bare Ni(111), ordered monolayer of the amine C6H7N (R-NH2 → RNH2*, R = phenyl) / optB88-vdW on rev-vdW-DF2 geometries (remark: not checked against measurements; a small difference, which magnifies errors) / reaction energy per added molecule (on going from 3.21 to 3.85 per nm², negative if favourable) -1.0 eV / reaction energy per added molecule (on going from 3.85 to 4.81 per nm², negative if favourable) -0.1 eV